* Mn3Co3Ga2 (R3m), double counting: fixed, bands: r2scan, kelvin: 600: r2SCAN+DMFT at 600 K with a fixed double counting magnetic-ion character at the poorer band edge in DMFT, set to 0 if gapless or if a wide band determines the gap 0.00 %, DMFT lasting moment m averaged over the Mn sites 2.58 Bohr magnetons